Computed values

a collision-limit estimate on ωB97M(2)//PBE0-D3(BJ) gives the gas-phase reaction Se(NCO)2 → Se(NCO) + NCO (remark: not checked against measurements) an upper-limit estimate of log10(k$_{∞}$ / s⁻¹) at T = 200 °C of -10.4, an upper-limit estimate of log10(k$_{∞}$ / s⁻¹) at T = 300 °C of -5.4 and an upper-limit estimate of log10(k$_{∞}$ / s⁻¹) at T = 400 °C of -1.9.

r²SCAN gives cobalt substituting for boron in cubic BN (lowest-energy configuration for each charge state) (remark: not checked against measurements) a principal value of the isotropic elastic dipole tensor, P, for q = -1 and E$_{F}$ = E$_{VBM}$ (positive = expansive) of 23.7 eV.

ωB97M-V//ωB97X-D3(BJ) predicts that the reaction RuCl2(CO)2⁺(g) → RuCl(CO)2(g) + Cl⁺(g) (remark: not checked against measurements; a ground state's spin is unsure) has a dissociation energy at 0 K of 6.42 eV.

r²SCAN+rVV10 predicts that Mg+Si co-substituted GaN in the zinc blende structure (cation site fractions: Mg 25%, Si 25%) (fully relaxed, single Ga$_{24}$Mg$_{12}$Si$_{12}$N$_{48}$ SQS) (remark: the same calculation in HSE06 missed its lab check) has a calculated electronic band gap (counting any defect levels) of 2.23 eV.

r²SCAN+rVV10 gives the reaction AlH3* → Al vacancy + AlH3(g) at a top Al atom (originally bonded to 5 F) on amorphous AlF3 (1.39 nm² cell) (remark: not checked against measurements; a state may be metastable; one site of one small amorphous model) an etch product desorption energy of 3.28 eV.

r²SCAN+rVV10 predicts that the reaction [C2H3O2]* + Hf(OtBu)4 → OtBu* + [C2H3O2]Hf(OtBu)3 (Hf(OtBu)4 = tetrakis(tert-butoxo)hafnium) at a full inhibitor layer of acetic acid (bound by AcOH + OH* → C2H3O2* + H2O; 3.4 per nm²), less one molecule per cell, on amorphous SiO2 with 4.1 OH per nm² (1.45 nm² cell) (remark: one patch of a glass that a learned potential made; the slab has a lower form) has a shorter of the two reacting Hf-O distances at the TS of 2.20 Å, a transition-state Hf-O distance of the reacting pairs, longer of the two of 2.47 Å, a shorter of the two reacting O-Si distances at the TS of 1.71 Å and a transition-state O-Si distance of the reacting pairs, longer of the two of 2.66 Å.

PBE0-D3(BJ) predicts that gaseous HfCp2F2 has a total dipole moment of 3.16 D, an orbital energy of the HOMO of -6.93 eV, a calculated E$_{gap}$ (HOMO-LUMO) of 6.31 eV, a zero-point vibrational energy of 454.9 kJ/mol, a standard-state entropy at 298 K of 461 J/(mol K) and a calculated harmonic wavenumber of the strongest IR absorption band of 825 1/cm.

LAK on r²SCAN geometries predicts that a Zn atom (bonded to 3 O and 1 H; to 4 O without the defect; 1.68 Å from the defect) at interstitial H (charge -1; as H on metal; nearest metals Zn at 1.7 Å, Zn at 1.7 Å, In at 2.6 Å, Ga at 3.3 Å and Zn at 3.3 Å) in amorphous InGaZnO4 (remark: such values missed their lab check; a learned potential made the glass; usually not the lowest form at this charge) has a C_Q(⁶⁷Zn) of -10.8 MHz.

r²SCAN-D4//rev-vdW-DF2 gives solid Rh(cod)(C5H6B) (C5H6B has SMILES B1C=CC=C[CH-]1) (molecular crystal, P21/c, Z = 4 (primitive cell), ordered model of the disordered structure) (remark: the same calculation in rev-vdW-DF2 missed its lab check on differences between like compounds; the crystal's bond lengths may be wrong, to judge by measurements) an E$_{sub}$ (no ZPE or thermal corrections) of 93.3 kJ/mol, an approximate solid-to-gas enthalpy change at 298 K (static energy change − 2RT) of 88.4 kJ/mol and a ΔE$_{disp}$ (D4 part of the static sublimation energy) of 64.8 kJ/mol.

r²SCAN-D4//PBE0-D3(BJ) gives the gas-phase reaction TaO(OiPr)3 → TaO(OH)(OiPr)2 + propene (remark: not checked against measurements) a H$_{TS}$ − H$_{reactants}$ at 298 K, single step of 217.1 kJ/mol.

rev-vdW-DF2 on r²SCAN+rVV10 geometries gives one Na atom on free-standing pristine monolayer InSe (remark: not checked against measurements) a through-plane migration barrier across the sheet from the landing site of 2.28 eV.

optB88-vdW//r²SCAN+rVV10 gives the reaction SiMe2(C2H4CF3)(NMe2) → SiMe2(C2H4CF3)* + NMe2* (SiMe2(C2H4CF3)(NMe2) = (dimethylamino)dimethyl(3,3,3-trifluoropropyl)silane) on clean W(110) surface (slab cell with a surface area of 1.13 nm²) (remark: r2SCAN+rVV10 missed its lab check on barriers; a lower path may exist; crowded by its periodic images) a reaction barrier from the adsorbed state of 0.89 eV and an E$_{TS}$ − E(separated reactants) of -0.41 eV.

B2GP-PLYP-D3(BJ)//ωB97X-D3(BJ) gives the gas-phase dissociative electron attachment e⁻ + NbMe5 → NbMe4 + CH3⁻ (remark: not checked against measurements) a thermochemical threshold at 0 K of 2.00 eV.

RPBE + Boltzmann transport predicts that beta-LiPb (remark: the same calculation in r2SCAN missed its lab check; the phonons aren't converged; the lattice has imaginary phonons at 295 K in one or more functionals) has a phonon-limited electrical resistivity at 295 K of 15.3 μΩ·cm, a phonon-limited electrical resistivity at 373 K of 19.3 μΩ·cm and a phonon-limited electrical resistivity at 673 K of 34.6 μΩ·cm.

r²SCAN predicts that an O atom (bonded to 3 In at 2.08 to 2.11 Å) in amorphous In$_{2}$O$_{3}$ (a-In$_{2}$O$_{3}$) (defect-free, melt-quenched sample 1) (remark: such values missed their lab check; a learned potential made the glass) has a C_Q (e²qQ/h) of ¹⁷O of 4.52 MHz and a quadrupolar asymmetry of 0.58.

DFT-LDA predicts that Ce-substituted ZrO$_{2}$ (monoclinic, P21/c) with a Ce cation fraction of 6.25% (in-plane cell vectors of the polar phase's (001) plane scaled by +3% biaxial strain, own orientation of lowest energy, one special quasi-random Zr$_{30}$Ce$_{2}$O$_{64}$ cell) (remark: not checked against measurements) has a tr(ε^S)/3 (static, relative) of 20.5, a clamped static ε$_{⊥}$ with the long axis and the twofold axis in-plane of 22.7, a mean electronic dielectric constant of 5.41, a smallest principal component of the clamped static dielectric tensor of 17.6, an intermediate principal static dielectric constant at constant strain of 21.3 and a maximum principal static dielectric constant, strain-clamped of 22.7.

LC-ωPBE predicts that an Si2=N• dangling bond near the Si$_{3}$N$_{4}$/polar Al$_{0.25}$Ga$_{0.75}$N interfaces (1.8 Å into the amorphous Si3N4 from interface 2, the N face, (000-1), of Al0.25Ga0.75N against Si3N4, total charge 0, reaction: among the atoms of N• + H2, a step that breaks N-H and N-H and forms N-Si, N-H and Si-H) (remark: one path at one site in one model; the dangling bond's spin starts on another atom; not checked against measurements) has an E$_{IS}$ relative to neutral DB + H$_{2}$(g) of -2.36 eV and an energy of the separated products relative to the separated reactants of -0.33 eV.

GGA-PBEsol gives Mg-doped polar orthorhombic ZrO$_{2}$ (Pca2₁) with Mg on 3.12% of cation sites and charge-compensating vacancies on 1.56% of O sites (in-plane cell vectors of the polar phase's (001) plane scaled by -2% biaxial strain, own orientation of lowest energy, one special quasi-random Zr$_{31}$MgO$_{63}$ cell) (remark: not checked against measurements) a total energy difference with respect to the Pca2_1 ferroelectric film of -23.4 meV per formula unit.

optB88-vdW//rev-vdW-DF2 gives the reaction AlH3(N(CH3)3)* → AlH2(N(CH3)3)* + H* on Al/Ni-terminated NiAl(110) precovered with 8.5 CO per nm² (lateral cell area: 0.94 nm²) (remark: the same calculation in rev-vdW-DF2 missed its lab check on clean surfaces' barriers; the saddle has no imaginary mode on a rigid slab; the layer rearranges into a higher form than its reference, and a lower one may exist) a forward activation barrier from the adsorbed reactant of 0.17 eV, a transition-state energy referenced to the vapor-phase reactant of -0.75 eV and a TS energy shift, covered minus clean surface, gas-referenced of 0.97 eV.

PBE0-D3(BJ)//ωB97X-D3(BJ) gives the reaction SbHCl(g) + e⁻ → SbH⁺(g) + Cl(g) + 2e⁻ (remark: not checked against measurements) a thermochemical threshold at 0 K of 11.88 eV.

RPBE//rev-vdW-DF2 gives the reaction MoO(Cp)* → MoO* + (Cp)* on Mo(321) a forward activation barrier from the adsorbed reactant of 0.30 eV.

r²SCAN+rVV10 gives a free-standing (111) film of 6 cation layers cut from cubic (fluorite, Fm-3m) CeO2 (bare) (remark: not checked against measurements) an interlayer spacing between cation layers 1 and 2 (numbered from the surface, averaged over both faces) of 3.111 Å, an interlayer spacing between cation layers 2 and 3 (numbered from the surface, averaged over both faces) of 3.135 Å and an interlayer spacing between cation layers 3 and 4 (numbered from the surface, averaged over both faces) of 3.133 Å.

r²SCAN predicts that a hydrogen interstitial neighboring a hydrogen interstitial in 4H-SiC (lowest-energy configuration for each charge state) (remark: not checked against measurements) has an algebraically smallest eigenvalue of P$_{ij}$, the elastic dipole tensor, in the 0 charge state (positive if the crystal expands) of 5.4 eV, a middle principal value of the elastic dipole tensor P$_{ij}$ at q = 0 (positive = expands the crystal) of 7.1 eV and a largest eigenvalue of the defect force-dipole tensor at charge 0 (positive when the defect expands the lattice) of 7.1 eV.

PBEsol ΔSCF on r²SCAN+rVV10 geometries gives a surface Ti atom (bonded to 3 O, and to F of the adsorbate; 0.6 Å above the adsorbate-free surface's top heavy atom) beside adsorbed atomic F on TiN(111), with a full layer of O in the places of the next N, and H on one O in three (coverage 1.08 per nm²) (remark: its lab check passed, but had no case like this; an idealized termination; its calibration, in a metal, may not carry over; a bond of the surface opens) a Ti 2p3/2 binding energy (referenced to the Fermi level, calibrated to one measured line) of 455.92 eV.

DFT-LDA gives nonstoichiometric wurtzite-type ZnO in which 4.17% of the oxygen positions are left empty and uncompensated (stress: 0, cell: Zn$_{48}$O$_{46}$, polarization switching: homogeneous, path: via layered hexagonal) (remark: the same calculation in r2SCAN+rVV10 missed its lab check; real films switch at far lower fields) a forward intrinsic coercive field (maximum-slope estimate from the switching path) of 20.4 MV/cm and a backward intrinsic coercive field (maximum-slope estimate from the switching path) of 20.7 MV/cm.

r²SCAN + spin-orbit coupling + Boltzmann transport with a constant mean free path predicts that beta-SrSi$_{2}$ [I4$_{1}$/amd] (DFT-r2SCAN optimised crystal structure) (remark: the same calculation in r2SCAN missed its lab check) has an apparent Hall density at T = 295 K based on the magnitude of the average R$_{H}$ of 6.95 ×10²² cm⁻³ and a carrier Hall mobility normalised to a mean free path of 1 nm at 295 K of 0.367 cm²/Vs.

ωB97M-V//ωB97X-D3(BJ) gives the gas-phase dissociative electron attachment e⁻ + Ti(NH2)2(NMe2) → Ti(NH2)2⁻ + NMe2 (remark: not checked against measurements) a thermochemical threshold at 0 K of 3.11 eV.

r²SCAN+rVV10 gives monoclinic (P21/c) Hf0.5Zr0.5O2 with Co on 6.25% of the cation sites and compensating vacancies on 3.12% of the O sites (stress-free, one quasi-random Hf15Zr15Co2O62 cell) an average effective coordination number of O of 3.4 and an average bond length of O of 2.127 Å.

r²SCAN gives V_O with 2 added F near the a-Al$_{2}$O$_{3}$/a-InGaZnO$_{4}$ interface (d$_{int}$ = 1.2 Å (in a-Al$_{2}$O$_{3}$, from interface #1)) (remark: one site in one model; includes a wider rearrangement of the stack; a lower structure may be missing; not checked against measurements) an E$_{reaction}$ (passivation, F$_{2}$ reservoir) at E$_{F}$ = E$_{midgap}$ of amorphous InGaZnO$_{4}$, negative for exothermic of -4.89 eV and a passivation reaction energy ΔE (reactants 2 HF, product H$_{2}$, negative if exothermic), E$_{F}$ at amorphous InGaZnO$_{4}$ midgap of 0.75 eV.

ωB97M-V//ωB97X-D3(BJ) gives gas-phase cleavage of the parent ion PBr$_{2}$⁺ into the fragment ion PBr⁺ and atomic Br (remark: not checked against measurements) a dissociation energy at 0 K of 3.16 eV.

scalar-relativistic r²SCAN gives a free pair of neutral boron and chromium atoms (lowest-energy state found, classical scattering from the repulsive branch, Cr incident on B at rest, as a function of laboratory energy) (remark: not checked against measurements) a stopping cross section due to elastic nuclear collisions at 581 eV of 294 eV Å², a stopping cross section due to elastic nuclear collisions at 1743 eV of 498 eV Å², a stopping cross section due to elastic nuclear collisions at 5810 eV of 705 eV Å² and a stopping cross section due to elastic nuclear collisions at 17430 eV of 839 eV Å².

PBEsol + non-self-consistent spin-orbit coupling on rescaled r²SCAN geometries predicts that a free-standing (0001) nanofilm (thickness 4.12 nm) of WC [P$\bar{6}$m2] (29 atomic layers thick, W-terminated top and bottom, current in the [1$\bar{1}$00] direction at 300 K) (remark: not checked against measurements) has a ballistic conductance per unit width of 17.6 G₀/nm, a ballistic conductance per unit cross-sectional area of 0.333 ×10¹⁵ S/m², an area-normalized ballistic conductance relative to bulk of 1.12 and a σ/σ$_{bulk}$ (same constant τ) of 1.06.